Calculated properties

Si(100)-(2×1) surface with all dimers doubly occupied by Br (one per dimer atom), one impact of a neutral 25 eV Cl atom, at normal incidence onto a 0 K slab, aimed 0.1 Å from the highest Si, flight line 0.77 Å from Br (2.1 Å above the top) and 0.10 Å from Si (at the top), depth below the top host atom, heights above it negative
functional: r²SCAN molecular dynamics
remark: one trajectory, not a mean
distance from the impinging particle to its closest neighbor after 31.7 fs of simulation time: 1.96 Å
distance from the impinging particle to its closest neighbor after 40.2 fs of simulation time: 2.17 Å
distance from the impinging particle to its closest neighbor after 66.3 fs of simulation time: 2.35 Å
distance from the impinging particle to its closest neighbor after 96 fs of simulation time: 3.27 Å
distance from the impinging particle to its closest neighbor after 110.3 fs of simulation time: 3.39 Å
distance from the impinging particle to its closest neighbor after 139.1 fs of simulation time: 3.92 Å

chlorinated monoclinic HfO2(-111), with 2.3 terminal Cl and 6.9 bridging Cl per nm², one impact of a neutral 50 eV Ar atom, incident along the normal, aimed at a point 0.1 Å from the highest Hf atom, on a line that passes 0.10 Å from Hf at the top and 1.27 Å from O 1.5 Å below the top, slab at 0 K, depths below the host's highest atom, negative above it
functional: r²SCAN molecular dynamics
remark: one trajectory, not a mean
distance from the impinging particle to its closest neighbor after 0.8 fs of simulation time: 3.71 Å
distance from the impinging particle to its closest neighbor after 5 fs of simulation time: 3.18 Å
distance from the impinging particle to its closest neighbor after 9.2 fs of simulation time: 2.72 Å
distance from the impinging particle to its closest neighbor after 13.4 fs of simulation time: 2.35 Å
distance from the impinging particle to its closest neighbor after 17.8 fs of simulation time: 2.15 Å
distance from the impinging particle to its closest neighbor after 22.7 fs of simulation time: 1.58 Å

α-quartz SiO2(0001) with 9.7 geminal silanols per nm² plus 2.8 HCl per nm², one impact of a neutral 25 eV Ar atom, incident along the normal, on a line that passes 1.88 Å from Cl 2.1 Å above the top and 0.48 Å from H 0.6 Å above the top, slab at 0 K, depths below the host's highest atom, negative above it
functional: r²SCAN molecular dynamics
remark: one trajectory, not a mean
distance from the impinging particle to its closest neighbor after 39 fs of simulation time: 1.78 Å
distance from the impinging particle to its closest neighbor after 41.3 fs of simulation time: 1.74 Å
distance from the impinging particle to its closest neighbor after 87.5 fs of simulation time: 2.27 Å
distance from the impinging particle to its closest neighbor after 157.7 fs of simulation time: 2.32 Å
distance from the impinging particle to its closest neighbor after 232.4 fs of simulation time: 2.79 Å
distance from the impinging particle to its closest neighbor after 324.6 fs of simulation time: 3.51 Å

reconstructed, unterminated β-Si3N4(0001) slab, one impact of a neutral 25 eV Ne atom, normal incidence, impact parameters 1.78 Å to N (0.8 Å deep) and 0.46 Å to Si (1.9 Å deep), slab at 0 K, depth measured from the topmost host atom, positive inward
functional: r²SCAN molecular dynamics
remark: one trajectory, not a mean
distance from the impinging particle to its closest neighbor after 30.4 fs of simulation time: 2.08 Å
distance from the impinging particle to its closest neighbor after 39.2 fs of simulation time: 2.06 Å
distance from the impinging particle to its closest neighbor after 48 fs of simulation time: 1.92 Å
distance from the impinging particle to its closest neighbor after 57.5 fs of simulation time: 2.22 Å
distance from the impinging particle to its closest neighbor after 66.6 fs of simulation time: 2.55 Å
distance from the impinging particle to its closest neighbor after 75.5 fs of simulation time: 2.99 Å

clean (100) surface of germanium with buckled dimers in a p(2×2) arrangement, one impact of a neutral 15 eV Ar atom, incident along the surface normal, impact point 0.1 Å from the centre of the widest gap among the topmost atoms, path 1.88 Å from Ge at 1.6 Å below the top and 0.26 Å from Ge at 3.0 Å below the top, substrate at 0 K, depths relative to the highest host atom, positive downward
functional: r²SCAN molecular dynamics
remark: one trajectory, not a mean
distance from the impinging particle to its closest neighbor after 1.3 fs of simulation time: 3.92 Å
distance from the impinging particle to its closest neighbor after 8.9 fs of simulation time: 3.58 Å
distance from the impinging particle to its closest neighbor after 16.6 fs of simulation time: 3.17 Å
distance from the impinging particle to its closest neighbor after 24.3 fs of simulation time: 2.69 Å
distance from the impinging particle to its closest neighbor after 32.4 fs of simulation time: 2.31 Å
distance from the impinging particle to its closest neighbor after 41.9 fs of simulation time: 2.02 Å

bare TiN(100), one impact of a neutral 50 eV Ar atom, incident at 55° from the normal, on a line that passes 1.00 Å from N at the top and 0.68 Å from Ti 0.2 Å below the top, slab at 0 K, depths below the host's highest atom, negative above it
functional: r²SCAN molecular dynamics
remark: one trajectory, not a mean
distance from the impinging particle to its closest neighbor after 0.8 fs of simulation time: 4.23 Å
distance from the impinging particle to its closest neighbor after 5 fs of simulation time: 3.91 Å
distance from the impinging particle to its closest neighbor after 9.2 fs of simulation time: 3.58 Å
distance from the impinging particle to its closest neighbor after 13.4 fs of simulation time: 3.18 Å
distance from the impinging particle to its closest neighbor after 17.6 fs of simulation time: 2.79 Å
distance from the impinging particle to its closest neighbor after 21.8 fs of simulation time: 2.52 Å